crystal	symmetry	theory	result
BaNiSn$_3$	I4mm, #107	HISS+SOC	calculated band-gap energy 0.00 eV
Mo3Ru	P4/mmm	GGA-PBEsol	c$_{13}$ 222.9 GPa; c$_{33}$ 399.9 GPa; c$_{44}$ 111.9 GPa; polycrystalline Poisson's ratio ν (Hill average) 0.338; longitudinal wave speed c$_L$ in a polycrystal 6.281 km s⁻¹; polycrystalline shear wave velocity 3.110 km s⁻¹